Calculations on gaseous BFI2 (name: fluorodiiodoborane) with G0W0@ωB97X-D3(BJ)//ωB97X-D3(BJ) yield an IE of occupied level 1, numbered from the top with degenerate levels merged of 9.9 eV, an IE of occupied level 2, numbered from the top with degenerate levels merged of 10.2 eV, an IE of occupied level 3, numbered from the top with degenerate levels merged of 10.8 eV, an IE of occupied level 4, numbered from the top with degenerate levels merged of 11.1 eV, an IE of occupied level 5, numbered from the top with degenerate levels merged of 11.9 eV and an IE of occupied level 6, numbered from the top with degenerate levels merged of 14.7 eV. Calculations on gaseous Rh(MeCp)(CO)2 (name: dicarbonyl(methylcyclopentadienyl)rhodium) with G0W0@ωB97X-D3(BJ)//ωB97X-D3(BJ) (remark: not checked against measurements) yield an IE of occupied level 1, numbered from the top with degenerate levels merged of 7.4 eV, an IE of occupied level 2, numbered from the top with degenerate levels merged of 8.4 eV, an IE of occupied level 3, numbered from the top with degenerate levels merged of 9.3 eV, an IE of occupied level 4, numbered from the top with degenerate levels merged of 9.5 eV, an IE of occupied level 5, numbered from the top with degenerate levels merged of 10.1 eV and an IE of occupied level 6, numbered from the top with degenerate levels merged of 10.5 eV. Calculations on gaseous GaCl3(CO) (name: carbonyltrichlorogallium) with G0W0@ωB97X-D3(BJ)//ωB97X-D3(BJ) yield an IE of occupied level 1, numbered from the top with degenerate levels merged of 11.7 eV. With G0W0@ωB97X-D3(BJ)//ωB97X-D3(BJ), we obtain for gaseous Mo(PhEt)(CO) (name: carbonyl(ethylbenzene)molybdenum) (remark: not checked against measurements) an IE of occupied level 1, numbered from the top with degenerate levels merged of 6.4 eV, an IE of occupied level 2, numbered from the top with degenerate levels merged of 6.7 eV, an IE of occupied level 3, numbered from the top with degenerate levels merged of 6.9 eV, an IE of occupied level 4, numbered from the top with degenerate levels merged of 10.0 eV, an IE of occupied level 5, numbered from the top with degenerate levels merged of 10.3 eV and an IE of occupied level 6, numbered from the top with degenerate levels merged of 11.9 eV. Calculations on gaseous CFClI (name: chlorofluoroiodomethyl radical) with G0W0@ωB97X-D3(BJ)//ωB97X-D3(BJ) (remark: not checked against measurements) yield an IE of occupied level 1, numbered from the top with degenerate levels merged of 8.9 eV, an IE of occupied level 2, numbered from the top with degenerate levels merged of 10.5 eV, an IE of occupied level 3, numbered from the top with degenerate levels merged of 11.0 eV, an IE of occupied level 4, numbered from the top with degenerate levels merged of 12.7 eV, an IE of occupied level 5, numbered from the top with degenerate levels merged of 13.0 eV and an IE of occupied level 6, numbered from the top with degenerate levels merged of 13.6 eV. Calculations on gaseous HfF3Cl (name: chlorotrifluorohafnium) with G0W0@ωB97X-D3(BJ)//ωB97X-D3(BJ) (remark: not checked against measurements) yield an IE of occupied level 1, numbered from the top with degenerate levels merged of 12.8 eV, an IE of occupied level 2, numbered from the top with degenerate levels merged of 13.8 eV, an IE of occupied level 3, numbered from the top with degenerate levels merged of 15.4 eV, an IE of occupied level 4, numbered from the top with degenerate levels merged of 16.0 eV, an IE of occupied level 5, numbered from the top with degenerate levels merged of 16.6 eV and an IE of occupied level 6, numbered from the top with degenerate levels merged of 25.2 eV. Calculations on gaseous InEtCl (name: chloro(ethyl)indium) with G0W0@ωB97X-D3(BJ)//ωB97X-D3(BJ) (remark: not checked against measurements) yield an IE of occupied level 1, numbered from the top with degenerate levels merged of 7.9 eV, an IE of occupied level 2, numbered from the top with degenerate levels merged of 9.8 eV, an IE of occupied level 3, numbered from the top with degenerate levels merged of 10.6 eV, an IE of occupied level 4, numbered from the top with degenerate levels merged of 10.8 eV, an IE of occupied level 5, numbered from the top with degenerate levels merged of 12.8 eV and an IE of occupied level 6, numbered from the top with degenerate levels merged of 13.0 eV. Calculations on gaseous WCl5(NHtBu) (name: (tert-butylamido)pentachlorotungsten) with G0W0@ωB97X-D3(BJ)//ωB97X-D3(BJ) (remark: not checked against measurements) yield an IE of occupied level 1, numbered from the top with degenerate levels merged of 10.1 eV, an IE of occupied level 2, numbered from the top with degenerate levels merged of 10.6 eV, an IE of occupied level 3, numbered from the top with degenerate levels merged of 10.7 eV, an IE of occupied level 4, numbered from the top with degenerate levels merged of 11.1 eV, an IE of occupied level 5, numbered from the top with degenerate levels merged of 11.3 eV and an IE of occupied level 6, numbered from the top with degenerate levels merged of 11.6 eV. With G0W0@ωB97X-D3(BJ)//ωB97X-D3(BJ), we obtain for gaseous CoH (name: cobalt monohydride) (remark: not checked against measurements) an IE of occupied level 1, numbered from the top with degenerate levels merged of 7.4 eV, an IE of occupied level 2, numbered from the top with degenerate levels merged of 8.6 eV, an IE of occupied level 3, numbered from the top with degenerate levels merged of 8.7 eV, an IE of occupied level 4, numbered from the top with degenerate levels merged of 10.1 eV, an IE of occupied level 5, numbered from the top with degenerate levels merged of 10.7 eV and an IE of occupied level 6, numbered from the top with degenerate levels merged of 11.0 eV. Calculations on gaseous AsH (name: arsenic monohydride) with G0W0@ωB97X-D3(BJ)//ωB97X-D3(BJ) (remark: not checked against measurements) yield an IE of occupied level 1, numbered from the top with degenerate levels merged of 9.6 eV, an IE of occupied level 2, numbered from the top with degenerate levels merged of 11.5 eV, an IE of occupied level 3, numbered from the top with degenerate levels merged of 12.3 eV, an IE of occupied level 4, numbered from the top with degenerate levels merged of 18.3 eV and an IE of occupied level 5, numbered from the top with degenerate levels merged of 19.7 eV. Calculations on gaseous ZnCl2(PH3) (name: dichloro(phosphine)zinc) with G0W0@ωB97X-D3(BJ)//ωB97X-D3(BJ) yield an IE of occupied level 1, numbered from the top with degenerate levels merged of 10.6 eV. With G0W0@ωB97X-D3(BJ)//ωB97X-D3(BJ), we obtain for gaseous TaCl5(OH2) (name: aquapentachlorotantalum) (remark: not checked against measurements) an IE of occupied level 1, numbered from the top with degenerate levels merged of 10.8 eV, an IE of occupied level 2, numbered from the top with degenerate levels merged of 11.5 eV, an IE of occupied level 3, numbered from the top with degenerate levels merged of 11.7 eV, an IE of occupied level 4, numbered from the top with degenerate levels merged of 12.2 eV, an IE of occupied level 5, numbered from the top with degenerate levels merged of 12.8 eV and an IE of occupied level 6, numbered from the top with degenerate levels merged of 13.0 eV. Calculations on gaseous TeCl(SH) (name: chloro(sulfanyl)tellurium) with G0W0@ωB97X-D3(BJ)//ωB97X-D3(BJ) yield an IE of occupied level 1, numbered from the top with degenerate levels merged of 8.7 eV. With G0W0@ωB97X-D3(BJ)//ωB97X-D3(BJ), we obtain for gaseous CoOF2 (name: difluorooxocobalt) (remark: not checked against measurements) an IE of occupied level 1, numbered from the top with degenerate levels merged of 12.7 eV, an IE of occupied level 2, numbered from the top with degenerate levels merged of 12.9 eV, an IE of occupied level 3, numbered from the top with degenerate levels merged of 13.2 eV, an IE of occupied level 4, numbered from the top with degenerate levels merged of 13.5 eV, an IE of occupied level 5, numbered from the top with degenerate levels merged of 14.0 eV and an IE of occupied level 6, numbered from the top with degenerate levels merged of 14.1 eV. With G0W0@ωB97X-D3(BJ)//ωB97X-D3(BJ), we obtain for gaseous GeMe3(NC4H8) (name: trimethyl(pyrrolidino)germane) an IE of occupied level 1, numbered from the top with degenerate levels merged of 8.1 eV, an IE of occupied level 2, numbered from the top with degenerate levels merged of 10.6 eV, an IE of occupied level 3, numbered from the top with degenerate levels merged of 11.1 eV, an IE of occupied level 4, numbered from the top with degenerate levels merged of 11.6 eV, an IE of occupied level 5, numbered from the top with degenerate levels merged of 12.0 eV and an IE of occupied level 6, numbered from the top with degenerate levels merged of 12.9 eV. Calculations on gaseous GeMe2(vinyl) (name: dimethyl(vinyl)germanium) with G0W0@ωB97X-D3(BJ)//ωB97X-D3(BJ) (remark: not checked against measurements) yield an IE of occupied level 1, numbered from the top with degenerate levels merged of 7.3 eV, an IE of occupied level 2, numbered from the top with degenerate levels merged of 10.1 eV, an IE of occupied level 3, numbered from the top with degenerate levels merged of 10.5 eV, an IE of occupied level 4, numbered from the top with degenerate levels merged of 10.7 eV, an IE of occupied level 5, numbered from the top with degenerate levels merged of 10.9 eV and an IE of occupied level 6, numbered from the top with degenerate levels merged of 13.6 eV. Calculations on gaseous Se(OMe)2 (name: dimethoxoselenium) with G0W0@ωB97X-D3(BJ)//ωB97X-D3(BJ) yield an IE of occupied level 1, numbered from the top with degenerate levels merged of 8.7 eV, an IE of occupied level 2, numbered from the top with degenerate levels merged of 11.0 eV, an IE of occupied level 3, numbered from the top with degenerate levels merged of 12.6 eV, an IE of occupied level 4, numbered from the top with degenerate levels merged of 14.5 eV, an IE of occupied level 5, numbered from the top with degenerate levels merged of 15.5 eV and an IE of occupied level 6, numbered from the top with degenerate levels merged of 15.8 eV. Calculations on gaseous SnCl(NH2) (name: amidochlorotin) with G0W0@ωB97X-D3(BJ)//ωB97X-D3(BJ) yield an IE of occupied level 1, numbered from the top with degenerate levels merged of 9.8 eV. With G0W0@ωB97X-D3(BJ)//ωB97X-D3(BJ), we obtain for gaseous AlCl3(C2H4) (name: trichloro(ethylene)aluminium) an IE of occupied level 1, numbered from the top with degenerate levels merged of 11.5 eV. With G0W0@ωB97X-D3(BJ)//ωB97X-D3(BJ), we obtain for gaseous TiCp(OH)3 (name: (cyclopentadienyl)trihydroxotitanium) (remark: not checked against measurements) an IE of occupied level 1, numbered from the top with degenerate levels merged of 9.2 eV, an IE of occupied level 2, numbered from the top with degenerate levels merged of 10.5 eV, an IE of occupied level 3, numbered from the top with degenerate levels merged of 11.4 eV, an IE of occupied level 4, numbered from the top with degenerate levels merged of 11.8 eV, an IE of occupied level 5, numbered from the top with degenerate levels merged of 12.0 eV and an IE of occupied level 6, numbered from the top with degenerate levels merged of 13.5 eV. With G0W0@ωB97X-D3(BJ)//ωB97X-D3(BJ), we obtain for gaseous InMe2(NSi2H6) (name: (disilylamido)dimethylindium) an IE of occupied level 1, numbered from the top with degenerate levels merged of 9.4 eV. With G0W0@ωB97X-D3(BJ)//ωB97X-D3(BJ), we obtain for gaseous SI2 (name: sulfur diiodide) an IE of occupied level 1, numbered from the top with degenerate levels merged of 8.8 eV, an IE of occupied level 2, numbered from the top with degenerate levels merged of 9.9 eV, an IE of occupied level 3, numbered from the top with degenerate levels merged of 10.4 eV, an IE of occupied level 4, numbered from the top with degenerate levels merged of 12.2 eV, an IE of occupied level 5, numbered from the top with degenerate levels merged of 12.9 eV and an IE of occupied level 6, numbered from the top with degenerate levels merged of 13.6 eV. Calculations on gaseous YOCl (name: chlorooxoyttrium) with G0W0@ωB97X-D3(BJ)//ωB97X-D3(BJ) (remark: not checked against measurements) yield an IE of occupied level 1, numbered from the top with degenerate levels merged of 9.4 eV, an IE of occupied level 2, numbered from the top with degenerate levels merged of 9.9 eV, an IE of occupied level 3, numbered from the top with degenerate levels merged of 10.9 eV, an IE of occupied level 4, numbered from the top with degenerate levels merged of 11.5 eV, an IE of occupied level 5, numbered from the top with degenerate levels merged of 23.1 eV and an IE of occupied level 6, numbered from the top with degenerate levels merged of 24.2 eV. Calculations on gaseous CdF (name: cadmium monofluoride) with G0W0@ωB97X-D3(BJ)//ωB97X-D3(BJ) (remark: not checked against measurements) yield an IE of occupied level 1, numbered from the top with degenerate levels merged of 8.9 eV, an IE of occupied level 2, numbered from the top with degenerate levels merged of 12.2 eV, an IE of occupied level 3, numbered from the top with degenerate levels merged of 12.2 eV, an IE of occupied level 4, numbered from the top with degenerate levels merged of 13.0 eV, an IE of occupied level 5, numbered from the top with degenerate levels merged of 18.8 eV and an IE of occupied level 6, numbered from the top with degenerate levels merged of 19.0 eV.